Calculations on ZrCuTlS₃ (Cmcm) with r2SCAN+rVV10 yield a net magnetization of 0.00 μ_B/atom. With r²SCAN, we obtain for the (01-11) surface of Hf2C (P-3m1) a vacuum work function of 3.91 eV. With r2SCAN+U, we obtain for Mo₂O₉P₂ (Pnma) a calculated smallest direct band-gap energy E_g,dir of 1.27 eV. Calculations on NaZnSO₄F (C2/c) with r2SCAN+U yield an E_f of -2.03 eV/atom. Calculations on Mg(BF4)F (C2/c) with r²SCAN yield a K_0 of 33 GPa. Calculations on Pd₂₁Mg₂P₆ (Fm3̄m) with r²SCAN yield a calculated band-gap energy of 0.00 eV. Calculations on gallium incorporated on the germanium sublattice (GaGe) in Cu₂GeO₃ (Cc) with the study of a defect (r2SCAN, against HSE06's band edges) yield a defect formation energy at mid-gap under the most favorable growth conditions of -0.02 eV. Calculations on orthorhombic lanthanum lutetium oxide with HSE06 yield a V/N of 14.7 Å^3/atom. Calculations on SnNiAc (P2₁/c) with r²SCAN yield an E_f of -0.60 eV/atom. Calculations on the (100) Ti₃Mn₂O₈ surface (C2/m) with r²SCAN yield an ionization potential of 4.39 eV. With r²SCAN, we obtain for a dilute solid solution of arsenic in AlCo₂₈ (I4̄3m) a solution enthalpy ΔH_sol of arsenic of 0.39 eV, a ΔH_sol(As) at saturation of 0.80 eV and a ΔV_rel(As) of 3.8 Å³. With r²SCAN, we obtain for SnCsSe₃ (P1̄) a K_0 of 15 GPa. Calculations on the (101) Ga₂ZnSiAs₄ surface (I4̄2m) with r²SCAN yield a surface energy γ of 0.94 J m⁻². With RPBE, we obtain for a (111) slab of Hf (hafnium) (Fm3̄m) (slab: large) a DFT-RPBE adsorption energy E_ads of S of -3.17 eV. Calculations on spinel nickel germanate with r2SCAN+U yield a formation energy of a surface O vacancy of 2.48 eV. Calculations on SnPbTe₂ (P4/mmm) with r2SCANh yield a calculated smallest direct band-gap energy E_g,dir of 0.49 eV and a D_calc of 7.19 g/cm³. With r2SCAN+rVV10, we obtain for Sb₄Te₃S₃ (Cm) a net magnetization of 0.00 μ_B/atom. With r2SCAN+rVV10, we obtain for RbYBr4 (C2/c) a net magnetization of 0.00 μ_B/atom. Calculations on C14 Al₂Hf (P6₃/mmc) with RPA on RPBE's orbitals, for r2SCAN's lowest face yield a RPA surface energy of 1.73 J m⁻². With derived from HSE06, and from the study of doping limits (r2SCAN, against HSE06's band edges), we obtain for corundum-type indium(III) oxide an energy difference between the n-type and p-type doping limits of 3.92 eV. With G0W0 from r2SCAN, before the exciton, we obtain for PtMgO₃ (R3̄) a calculated G0W0 band gap without excitonic effects of 4.03 eV. With r²SCAN, we obtain for the neutral magnesium vacancy (VMg) in SnRhMg₃ (Cmcm) a change in net magnetic moment per vacancy of 0.00 Bohr magnetons. Calculations on Ni₂Ti₄As₃ (Amm2) with r²SCAN yield a shear modulus of 83 GPa and a Young's modulus E of 212 GPa. With r2SCAN+U, we obtain for the (001) surface of MgV2O4 (I41/a) an adsorption energy E_ads of H₂O on a surface metal or metalloid cation of -0.77 eV, an adsorption energy E_ads of CO on a surface metal or metalloid cation of -0.32 eV and an E_ads(CO) − E_ads(H₂O) on a metal or metalloid ion of 0.46 eV. With HSE06, we obtain for Na(O2)2 (P2/m) a V/N of 16.5 Å^3/atom. With r²SCAN, we obtain for the (151) surface of Ta5Au (Cmmm) a vacuum work function of 4.33 eV. With r²SCAN, we obtain for ScWP₃O₁₂ (R3̄) an area-averaged γ of the equilibrium crystal shape (ECS) of 0.82 J m⁻², a fractional area of the dominant set of symmetry-equivalent faces on the Wulff polyhedron of 57 %, an equilibrium morphology flatness of 1, an elongation of the equilibrium crystal habit of 1.25, an equilibrium crystal shape (ECS) sphericity Ψ of 0.91 and a formation energy of a 5-nanometer particle of -2.510 eV/atom. With r²SCAN, we obtain for Ir₄Mg₇La₃ (C2/m) a V/N of 21.5 Å^3/atom. With r²SCAN, we obtain for Sr2Pd6As (C2/m) a shear modulus of 29 GPa and a Young's modulus E of 81 GPa. With r2SCAN+rVV10, we obtain for V₂C (divanadium carbide) (P3̄m1) a shear modulus of 99 GPa and a Young's modulus E of 261 GPa. Calculations on a dilute solid solution of iron in Zr₃MgN₄ (I4/mmm) with PBEsol yield a heat of solution of iron on the magnesium sublattice of 1.39 eV, a solution energy of Fe on the Mg site at saturation of 1.39 eV and a relaxation volume of Fe on the Mg site of -1.3 Å³. Calculations on SiNF (Pmn2₁) with r2SCAN+rVV10 yield a K_0 of 82 GPa.